Calculated properties

We ran SCAN on a SnSi2Ge3(010) slab in Imm2 (12.0-Å-thick slab passivated with hydrogen) and found that its E_vac − E_VBM is 4.27 eV. When a (110) slab of GaSb (~9 Å thick, outermost Sb replaced by P) is calculated with r²SCAN, the E_vac − E_VBM is 5.07 eV. When a 2D form of ZrSSe in P3m1 (1 monolayer) is calculated with vdW-DF-C09 (remark: doubtful), the E_vac − E_VBM is 5.72 eV. When an ordered Cd0.5Mg0.5Te(11-20) slab in P3m1 (d_slab = 9.1 Å) is calculated with HSE06@PBE, the E_vac − E_VBM is 6.09 eV. We ran optB88-vdW on a 2D form of MnBi2Te4 in R-3m (2L) and found that its E_vac − E_VBM is 4.66 eV. When a Bi2Sb2S3Te3(010) slab in Cm (d_slab = 6.2 Å) is calculated with r²SCAN (remark: doubtful: the cell's symmetry or starting geometry may have kept it from a lower structure), the E_vac − E_VBM is 4.98 eV. When the (010) surface of Ga4P2AsSb in Cm (10.0 Å film) is calculated with HSE06@PBE, the E_vac − E_VBM is 5.32 eV. When a K2PtC2(11-20) slab in P-3m1 (d_slab = 10.4 Å) is calculated with GGA-PBE, the E_vac − E_VBM is 2.29 eV. When a 2D form of HfSnS2Se2 in Pm (2L) is calculated with HSE (remark: doubtful), the E_vac − E_VBM is 6.29 eV. When a BaAg2S2(11-20) slab in P-3m1 (d_slab = 6.5 Å) is calculated with GGA-PBEsol, the E_vac − E_VBM is 3.94 eV. We ran PBE+D3(BJ) on a zincblende MgSe(110) slab (d_slab = 10.5 Å) and found that its E_vac − E_VBM is 6.16 eV. When a MnSeO3(100) slab in Pnma (d_slab = 12.0 Å) is calculated with DFT-LDA (remark: not the ground state), the E_vac − E_VBM is 5.50 eV.